First-principles data

With transition-state theory on r2SCAN+rVV10, we obtain for the reaction Si(nBu)(OH)3 → C4H11O3Si* + H* (by O-H scission, opening one of the surface's Si-N bonds; Si(nBu)(OH)3 = butyltrihydroxysilane) on amorphous Si3N4 with 4.3×10¹⁴ cm⁻² NH2 and 4.3×10¹⁴ cm⁻² NH (1.16 nm² supercell, gas pressure 10 Pa) (remark: this method missed its lab check on sticking probabilities; crowded by its periodic images; its edge-sharing tetrahedra may be unusually reactive; one patch of a glass that a learned potential made; the slab has a lower form) an Arrhenius activation energy Ea with the adsorbed state as initial state, T = 250 °C of 1.04 eV, a log10 of the pre-exponential factor for the reaction from the adsorbed state in s⁻¹ at 250 °C of 12.3, a log10(k/s⁻¹) from the adsorbed state at 250 °C of 2.3, a log10 of the rate constant of the reverse reaction in s⁻¹ at 250 °C of -2.7 and a log10(forward TOF / s⁻¹) at 250 °C, without the back reaction of -0.6.

Calculations on the reaction [C4H12NSi]* + Mo(cht)(CO)3 → [C4H12NSi]Mo(cht)(CO)2* + CO (Mo(cht)(CO)3 = tricarbonyl(cycloheptatriene)molybdenum) at a full inhibitor layer of bis(dimethylamino)dimethylsilane (bound by SiMe2(NMe2)2 + H* → SiC4H12N* + C2H7N; 1.8 per nm²) on amorphous Al2O3 with 7.2×10¹⁴ OH/cm² (1.11 nm² supercell, gas pressure 10 Pa) with transition-state theory on HSE06-D3(BJ)//r2SCAN+rVV10 (remark: not checked against measurements; a spectator ligand has slipped on or left its metal; an unconfirmed saddle; one patch of a glass that a learned potential made; the slab has a lower form; with estimated vibrations) yield an Arrhenius activation energy Ea with the adsorbed state as initial state, T = 250 °C of 1.80 eV, a log10(k/s⁻¹) from the adsorbed state at 250 °C of -5.5, a log10 of the rate constant of the reverse reaction in s⁻¹ at 250 °C of 9.8 and a decadic logarithm of the reaction probability per incident molecule at 250 °C of -17.7.

Calculations on the reaction Ru(CO)3(tmm·H)* + H2 → Ru(CO)2(tmm·H)(H2)* + CO on hydroxylated monoclinic ZrO2(-111), with 4.5 bridging OH per nm², carrying the product of O-H* + Ru(tmm)(CO)3 → O-Ru(CO)3(tmm·H)* (1.33 nm² supercell, gas pressure 10 Pa) with transition-state theory on r2SCAN+rVV10 (remark: not checked against measurements; a lower path may exist; the ligand could probably leave far faster unaided) yield an Arrhenius activation energy Ea with the adsorbed state as initial state, T = 250 °C of 0.97 eV, a log10 of the pre-exponential factor for the reaction from the adsorbed state in s⁻¹ at 250 °C of 14.2, a log10(k/s⁻¹) from the adsorbed state at 250 °C of 4.8, a log10 of the rate constant of the reverse reaction in s⁻¹ at 250 °C of 12.7 and a decadic logarithm of the reaction probability per incident molecule at 250 °C of -9.6.

Calculations on the reaction C4H9S* + H2 → BuSH + H* at a full inhibitor layer of butanethiol (bound by BuSH + OH* → C4H9S* + H2O; 2.7 per nm²) on amorphous TiO2 with 4.1×10¹⁴ OH/cm² (1.46 nm² supercell, gas pressure 10 Pa) with transition-state theory on r2SCAN+rVV10 (remark: this method missed its lab check on layers' densities and losses; one patch of a glass that a learned potential made) yield an Arrhenius activation energy Ea with the adsorbed state as initial state, T = 250 °C of 0.89 eV, a log10 of the pre-exponential factor for the reaction from the adsorbed state in s⁻¹ at 250 °C of 10.0, a log10(k/s⁻¹) from the adsorbed state at 250 °C of 1.4, a log10 of the rate constant of the reverse reaction in s⁻¹ at 250 °C of 11.7, an EA (Arrhenius) for volatile product desorption at 250 °C of 0.93 eV and a log10(ν_des / s⁻¹) of the gaseous product at 250 °C of 17.7.

Calculations on the reaction C5H9O2* + H2 → tBuCOOH + H* at a full inhibitor layer of pivalic acid (bound by tBuCOOH + OH* → C5H9O2* + H2O; 0.7 per nm²) on methylated a-SiO2 (SiOCH model) with 2.8 Si-CH3 and 1.4 OH per nm² (1.45 nm² supercell, gas pressure 10 Pa) with transition-state theory on HSE06-D3(BJ)//r2SCAN+rVV10 (remark: r2SCAN+rVV10 missed its lab check on layers' densities and losses; one patch of a glass that a learned potential made; the slab may have a lower form) yield an Arrhenius activation energy Ea with the adsorbed state as initial state, T = 250 °C of 1.76 eV, a log10(k/s⁻¹) from the adsorbed state at 250 °C of -7.9, a log10 of the rate constant of the reverse reaction in s⁻¹ at 250 °C of 3.6 and a decadic logarithm of the reaction probability per incident molecule at 250 °C of -19.6.

With transition-state theory on ωB97M-V//r2SCAN+rVV10, we obtain for the reaction O-H* + MoO2Cl2 → O-MoO2Cl* + HCl at a full inhibitor layer of trimethoxy(propyl)silane (bound by Si(nPr)(OMe)3 + H* → SiC5H13O2* + CH4O; 1.6 per nm²) on amorphous Ta2O5 with 4.7×10¹⁴ OH/cm² (1.27 nm² supercell, gas pressure 10 Pa) (remark: not checked against measurements; one patch of a glass that a learned potential made; the slab has a lower form; with estimated vibrations) an Arrhenius activation energy Ea with the adsorbed state as initial state, T = 400 °C of 0.68 eV, a log10(k/s⁻¹) from the adsorbed state at 400 °C of 8.1, a log10 of the rate constant of the reverse reaction in s⁻¹ at 400 °C of 10.0 and a decadic logarithm of the reaction probability per incident molecule at 400 °C of -3.0.

Calculations on the reaction O-H* + HfCp(NMe2)3 → O-Hf(C5H5)(NMe2)2* + HNMe2 (HfCp(NMe2)3 = (cyclopentadienyl)tris(dimethylamido)hafnium) at a full inhibitor layer of butyl(dimethylamino)dimethylsilane (bound by SiMe2(nBu)(NMe2) + H* → SiC6H15* + C2H7N; 2.5 per nm²), less one molecule per cell, on amorphous HfO2 with 6.7×10¹⁴ OH/cm² (1.19 nm² supercell, gas pressure 10 Pa) with transition-state theory on HSE06-D3(BJ)//r2SCAN+rVV10 (remark: not checked against measurements; one patch of a glass that a learned potential made; with estimated vibrations) yield an Arrhenius activation energy Ea with the adsorbed state as initial state, T = 250 °C of 0.99 eV, a log10(k/s⁻¹) from the adsorbed state at 250 °C of -0.2, a log10 of the rate constant of the reverse reaction in s⁻¹ at 250 °C of 8.6 and a decadic logarithm of the reaction probability per incident molecule at 250 °C of -10.5.

With transition-state theory on rev-vdW-DF2//r2SCAN+rVV10, we obtain for the reaction HfCl4 → HfCl3* + Cl* at a full inhibitor layer of (dimethylamino)trimethylsilane (bound by SiMe3(NMe2) → SiC5H14N* + ½ H2; 1.9 per nm²), less one molecule per cell, on bare ruthenium(0001) (1.57 nm² supercell, gas pressure 10 Pa) (remark: not checked against measurements; with estimated vibrations) an Arrhenius activation energy Ea with the adsorbed state as initial state, T = 250 °C of 0.72 eV, a log10(k/s⁻¹) from the adsorbed state at 250 °C of 6.2, a log10 of the rate constant of the reverse reaction in s⁻¹ at 250 °C of 8.3 and a log10(forward TOF / s⁻¹) at 250 °C, without the back reaction of 4.1.

Calculations on the reaction BuSH → SBu* + H* (by S-H scission; BuSH = butanethiol) on Ge(100) (2×1) reconstructed surface with every dimer atom capped by one H (1.28 nm² supercell, gas pressure 10 Pa) with transition-state theory on r2SCAN+rVV10 (remark: this method missed its lab check on sticking probabilities) yield an Arrhenius activation energy Ea with the adsorbed state as initial state, T = 250 °C of 1.32 eV, a log10 of the pre-exponential factor for the reaction from the adsorbed state in s⁻¹ at 250 °C of 12.2, a log10(k/s⁻¹) from the adsorbed state at 250 °C of -0.5, a log10 of the rate constant of the reverse reaction in s⁻¹ at 250 °C of -0.2 and a log10(forward TOF / s⁻¹) at 250 °C, without the back reaction of -10.0.

With transition-state theory on r2SCAN+rVV10, we obtain for the reaction MoCp2H2 → MoH(C5H5)2* + H* (MoCp2H2 = bis(cyclopentadienyl)dihydridomolybdenum) at a full inhibitor layer of aniline (bound by aniline → C6H6N* + ½ H2; 2.0 per nm²), less one molecule per cell, on bare W(110) (1.48 nm² cell, gas at 10 Pa) (remark: not checked against measurements; an unconfirmed saddle; with estimated vibrations) an Arrhenius activation energy Ea with the adsorbed state as initial state, T = 250 °C of 0.13 eV, a log10 of the pre-exponential factor for the reaction from the adsorbed state in s⁻¹ at 250 °C of 13.1, a log10(k/s⁻¹) from the adsorbed state at 250 °C of 11.9, a log10 of the rate constant of the reverse reaction in s⁻¹ at 250 °C of 12.1 and a decadic logarithm of the reaction probability per incident molecule at 250 °C of 0.0.

With transition-state theory on HSE06-D3(BJ)//r2SCAN+rVV10, we obtain for the reaction Ru(tmm)(CO)3 → Ru(tmm)(CO)2* + CO (Ru(tmm)(CO)3 = tricarbonyl(trimethylenemethane)ruthenium) at a full inhibitor layer of (dimethylamino)trimethylsilane (bound by SiMe3(NMe2) + H* → SiC3H9* + C2H7N; 2.7 per nm²), less one molecule per cell, on a-WO3 with 4.1 OH/nm² (W native oxide model) (1.46 nm² supercell, gas pressure 10 Pa) (remark: not checked against measurements; an unconfirmed saddle; one patch of a glass that a learned potential made; with estimated vibrations) an Arrhenius activation energy Ea with the adsorbed state as initial state, T = 250 °C of 1.75 eV, a log10(k/s⁻¹) from the adsorbed state at 250 °C of -3.0, a log10 of the rate constant of the reverse reaction in s⁻¹ at 250 °C of 10.1 and a decadic logarithm of the reaction probability per incident molecule at 250 °C of -13.7.

With transition-state theory on optB88-vdW//r2SCAN+rVV10, we obtain for the reaction Ru(EtCp)2 → C14H17Ru* + H* (by C-H scission; Ru(EtCp)2 = bis(ethylcyclopentadienyl)ruthenium) at a full inhibitor layer of pyridine (bound by pyridine → C5H4N* + ½ H2; 4.6 per nm²), less one molecule per cell, on bare molybdenum(110) (1.54 nm² supercell, gas pressure 10 Pa) (remark: not checked against measurements; the inhibitors move aside, over an unknown barrier; with estimated vibrations) an Arrhenius activation energy Ea with the adsorbed state as initial state, T = 250 °C of 0.83 eV, a log10(k/s⁻¹) from the adsorbed state at 250 °C of 4.9, a log10 of the rate constant of the reverse reaction in s⁻¹ at 250 °C of 4.8 and a decadic logarithm of the reaction probability per incident molecule at 250 °C of -3.8.